Simulation summary

| compound | system | theory | remark | ratio of free-carrier concentration in the host bands to dopant concentration |
|---|---|---|---|---|
| Mg-doped InGaZnO₄ (R3m, 25% of Zn sites substituted, 3.1×10²¹ cm⁻³) | gallium and zinc occupying different crystal layers, neutral dopant superlattice, r2SCAN cell parameters of the undoped host, SOC excluded | LAK on r2SCAN geometries | not checked against measurements | 0.00 |
| P-4m2 Si₃Ge doped with 1.5×10²¹ cm⁻³ Sn (12.5% of the Ge sites) | non-SOC calculation, ordered alloy host at its undoped r2SCAN lattice constants, periodic neutral impurity array | TASK on r2SCAN geometries | not checked against measurements | 0.00 |
| bulk Si (Fd-3m) containing Sn_Si defects at a site fraction of 1.56% (7.7×10²⁰ cm⁻³) | neutral dopants in a periodic supercell, undoped r2SCAN lattice parameters, without SOC | LAK on r2SCAN geometries | not checked against measurements | 0.00 |
| Bi-doped GaAs (F-43m, 6.25% of As sites substituted, 1.4×10²¹ cm⁻³) | neutral dopants in a periodic supercell, undoped r2SCAN lattice parameters, without SOC | r2SCAN | not checked against measurements | 0.00 |